Calculated properties

Crystal, Symmetry, Case, Functional, Remark, Result
hydroxylated (101) face of α-cristobalite SiO2 with 4.9 OH nm⁻² present as single silanols, -, "band of the O-C stretch of CH2 bonded to C and O (mixed with the C-C stretch of CH3 bonded to C; the 3rd highest in wavenumber of 3 such; one mode per cell) at the reacting site after the step O-H* + Hf(OEt)4 → O-Hf(OEt)3* + EtOH, 1.6 nm² cell", PBEsol, such values missed their lab check in r2SCAN+rVV10; the product may have lower forms, harmonic frequency 1072 cm-1
amorphous In-Zn oxide (In:Zn = 1:2), -, "Zn atom (bonded to 4 O at 1.90 to 2.06 Å) (the lower in coupling of 2 such), defect-free, quenched sample 5", r²SCAN with semicore states, such values missed their lab check; a learned potential made the glass, ⁶⁷Zn quadrupole coupling C_Q (eQV_zz/h) 18.6 MHz
sapphire (Al2O3), -, "Mn_Al center, charge -1, spin 5/2, about C3 symmetry, nucleus: Al with 6 O at 1.85 to 1.99 Å, 3.41 Å from the atom with the most spin, mean of 3 alike", r²SCAN on HSE06 geometries, -, aluminum-27 nuclear quadrupole coupling eQV_zz/h -5.22 MHz; spin-up minus spin-down electron count in the atom's Voronoi cell 0.003 electrons
HfO2-on-SiO2 dielectric stack on the (001) surface of silicon, -, "Si atom (bonded to 1 H at 1.60 Å, 2 O at 1.67 to 1.75 Å and 2 Si at 2.32 to 2.38 Å; bonded to the added H; 0.5 Å into the Si from the Si/SiO2 interface at the channel's upper face) at interstitial H (charge -1; 0.9 Å into the Si from the Si/SiO2 interface at the channel's upper face) in a stack", r²SCAN ΔSCF on HSE06 geometries, atoms' shifts narrowly missed their lab check; one small model of the interface; the frozen core made Si's shifts 12% too large in test molecules, Si 2p core-level shift relative to the mean binding energy inside defect-free Si 0.68 eV
TiC, Fm-3m, Os_i center, RPBE on r²SCAN geometries, not checked against measurements, Os defect formation energy (reference: elemental bulk Os) 8.32 eV
InP, -, "Ga_i migration, path: the lowest for long-range travel, charge +3", r2SCAN, this method missed its lab check, "migration energy Em at ΔV/V0 = -1.5% (hydrostatic) 1.462 eV; migration energy Em at ΔV/V0 = +1.5% (hydrostatic) 1.338 eV; Em at -2% biaxial (001) in-plane strain, most favourable orientation 1.392 eV; Em at +2% biaxial (001) in-plane strain, most favourable orientation 1.287 eV; Em under [110] uniaxial stress at -1% strain (most favourable orientation) 1.375 eV; Em under [110] uniaxial stress at +1% strain (most favourable orientation) 1.367 eV"
bixbyite In2O3, Ia-3, "Sn on In's site next to Zn on In's site, charge +1, spin 1/2, on the In site with 6 O at a mean 2.19 Å and the In site with 6 O at a mean 2.19 Å, about C1 symmetry", DD-PBE0 on HSE06 geometries, "a lower, rearranged state exists", spin population summed over all In atoms -0.02 electrons; spin population summed over all O atoms 1.02 electrons; spin population summed over all Sn atoms 0.00 electrons; spin population summed over all Zn atoms 0.00 electrons
Si, -, "nearest-neighbor Au_Si–Se_Si pair, net spin 2 μB at charge +1 and 1 μB at charge 0", HISS, the spin is unsure; such values missed their lab check, "structural relaxation energy of the q = +1 state from the atomic positions of the q = 0 state 0.19 eV; Huang-Rhys parameter for charge state +1, from the relaxed geometry of charge state 0 12; effective phonon energy ħΩ in charge state +1, along the +1/0 configuration coordinate 16 meV; structural relaxation energy of the q = 0 state from the atomic positions of the q = +1 state 0.17 eV; Huang-Rhys parameter for charge state 0, from the relaxed geometry of charge state +1 11; effective phonon energy ħΩ in charge state 0, along the +1/0 configuration coordinate 15 meV"